Calculations on the initial uptake of MoOCl4 after the inhibitor 3-hexyne (100 Pa; a layer with a one-molecule gap in each cell wherever it stays) on clean W(110) vs. amorphous SiO$_2$ with 4.1 OH/nm² (precursor at 10 Pa) with transition-state theory on optB88-vdW//r²SCAN+rVV10 (no better than guessing on published processes) (remark: r2SCAN+rVV10 missed its lab check on sticking probabilities; first steps on ideal surfaces, not a film's selectivity; one patch of a glass that a learned potential made; the slab has a lower form; this approach missed its lab check on selectivity; uptake on W(110) may be too high) yield a base-10 logarithm of the uptake rate on W(110) relative to SiO$_2$ at 250 °C of 1.1, a base-10 logarithm of the uptake rate on W(110) relative to SiO$_2$ at 400 °C of 1.9 and a base-10 logarithm of the uptake rate on W(110) relative to SiO$_2$ at 550 °C of 2.4. With PBEsol on rescaled r²SCAN geometries, we obtain for a free-standing 5.07 nm thick (111) film of Al [Fm$\bar{3}$m, no. 225] (22 atomic layers, 300 K, current along [1-21]) (remark: not checked against measurements) a ballistic conductance per width G/W at -0.2 eV relative to the Fermi level of 78.7 G₀/nm, a ballistic conductance per width G/W at -0.1 eV relative to the Fermi level of 79.3 G₀/nm, a ballistic conductance per width G/W at +0.1 eV relative to the Fermi level of 80.2 G₀/nm and a ballistic conductance per width G/W at +0.2 eV relative to the Fermi level of 81.4 G₀/nm.